DFT results

HKO (space group Cmc21, #36); r2SCAN meta-GGA; nearest neighbours (O–H): 0.97 Å; nearest neighbours (K–O): 2.67 Å